Calculated properties

crystal	symmetry	method	axial thermal expansivity (1/c)(dc/dT) at 300 K from an ML potential [×10⁻⁶ K⁻¹]
manganese oxide (Mn16O31)	Fmm2	a learned potential, quasi-harmonic to first order, on a structure that the potential relaxed and DFT didn't	4.6